{"compound": "Ga2Au2Sb", "space_group": "P63/mmc", "method": "DFT-r2SCAN", "bulk modulus [GPa]": 88}